Calculated properties

Crystal & Case & Functional & Remark & Initial-state O 1s binding energy relative to the average for oxygen in the defect-free film [eV] & Initial-state O 1s core-level binding energy shift relative to the same atom in the defect-free structure [eV] \\
\hline
amorphous InGaZnO4 & O atom (bonded to 1 Ga and 3 Zn; 3.09 Å from the defect) at an O vacancy holding one H (charge +1; as H on metal; the missing O was bonded to 1 Ga and 2 Zn; nearest metals Ga at 1.7 Å, Zn at 2.2 Å, Zn at 2.3 Å, Ga at 3.2 Å and Ga at 3.4 Å) & r2SCAN & not checked against measurements; a learned potential made the glass; without the cell's charged background, about 0.2 eV higher per unit of positive charge; with the core hole its sign may differ & 0.45 & 0.11 \\